r²SCAN+rVV10 gives an isolated Mo adatom on strained Cu(100) (in-plane ε_xx = ε_yy = −3%) a nearest-neighbor Cu distance at the saddle point of the minimum-barrier hop of 2.50 Å, a z_TS − z_top(clean) for the lowest-barrier hop of 2.07 Å, a Bader charge at the transition state of the lowest-barrier hop of 0.37 e and a size of the adatom's Hirshfeld spin moment at the activated state of the easiest hop of 4.35 μ_B.